1. rutile (titanium dioxide), iron on the titanium site (Fe_Ti), charge +1, spin 3/2, about C2v symmetry, nucleus: O with 3 Ti at 1.88 to 2.20 Å, 4.34 Å from the atom with the most spin: r2SCAN on HSE06 geometries (remark: this charge is never the stable one; the ground state is unsure) quadrupole coupling eQVzz/h of ¹⁷O -2.09 MHz, net spin on the atom (in its Voronoi cell) -0.004 electrons
2. polar tetragonal (P4mm) BaTiO3(001) slab between the (001) faces of two short-circuited platinum electrodes, 13 cation planes thick, ending in TiO2, fcc Pt strained to fit the film, abrupt single-domain model, planes counted from the interface that the polarization points away from: r2SCAN+rVV10 (remark: not checked against measurements) out-of-plane polar cation-anion offset in cation plane 1 0.01 Å, out-of-plane polar cation-anion offset in cation plane 2 0.07 Å, out-of-plane polar cation-anion offset in cation plane 3 0.09 Å, out-of-plane polar cation-anion offset in cation plane 4 0.07 Å, out-of-plane polar cation-anion offset in cation plane 5 0.09 Å, out-of-plane polar cation-anion offset in cation plane 6 0.07 Å
3. amorphous In-Ga-Zn oxide (In:Ga:Zn = 3:1:2), O atom (bonded to 1 In and 3 Zn at 1.95 to 2.09 Å), defect-free, quenched sample 2: DFT-r2SCAN (remark: such values missed their lab check; a learned potential made the glass) quadrupole coupling C_Q of ¹⁷O 3.26 MHz, field-gradient asymmetry η 0.46
4. In-Ga-O in the amorphous phase (In:Ga at. ratio 1:5), Ga atom (bonded to 4 O; 2.38 Å from the defect) at interstitial H (charge -1; as H on metal; nearest metals Ga at 1.6 Å, Ga at 2.0 Å, Ga at 2.4 Å, In at 3.1 Å and Ga at 3.2 Å): DFT-r2SCAN (remark: not checked against measurements; a learned potential made the glass; usually not the lowest form at this charge; without the cell's charged background, about 0.2 eV higher per unit of positive charge; with the core hole its sign may differ) initial-state Ga 1s binding-energy shift (relative to its element's mean in the defect-free film) -0.32 eV, initial-state Ga 1s binding-energy shift (relative to the same atom without the defect) 0.08 eV
5. wurtzite Zn0.67Mg0.33O with 4.17% Sr on the cation sublattice, zero pressure, one Zn30Mg16Sr2O48 SQS: DFT (LDA) (remark: not checked against measurements) static permittivity perpendicular to c (at fixed strain) 7.64, static permittivity along c (at fixed strain) 8.73
6. antipolar orthorhombic (Pbca) HfO2 with Ca on 9.38% of the cation sites and compensating vacancies on 4.69% of the O sites, stress-free, one quasi-random Hf29Ca3O61 cell: DFT-r2SCAN (remark: not checked against measurements; the polar phase is strongly distorted; a more distorted form of the stress-free polar phase is lower) energy relative to the polar Pca21 phase -14.6 meV per formula unit
7. W2N (I41/amd), randomly placed C atoms on N sites, 3.1 per 100 lattice sites, or 9% of the N sites: r2SCAN on PBEsol geometries density of states at the Fermi level 0.52 states/(eV atom)
8. Zr4Al3 (P6/mmm), interstitial N: RPBE + defect scattering theory (remark: not checked against measurements) residual resistivity in the dilute limit (averaged over directions) 31.9 μΩ cm per at.%